{"compound": "FeCo4", "space_group": "I4/m", "system": "(310) surface", "method": "RPBE", "remark": "on (310), next to Co and Fe", "barrier to splitting gaseous N2 in RPBE [eV]": 1.56, "barrier to splitting adsorbed N2 in RPBE [eV]": 1.70, "transition-state energy for splitting N2 in RPBE [eV]": 1.56, "energy of N2's fragments side by side in RPBE [eV]": 0.03}
{"compound": "TaCo₄Al₃", "space_group": "#139", "method": "r²SCAN", "volume [Å³/atom]": 12.2}
{"compound": "Zr₂ZnAl₃", "space_group": "#166", "system": "(101̄1) face", "method": "r²SCAN", "surface energy [J/m2]": 1.75}
{"compound": "HoGeSi", "space_group": "#63", "system": "(061) face", "method": "DFT-LDA", "work function [eV]": 4.46}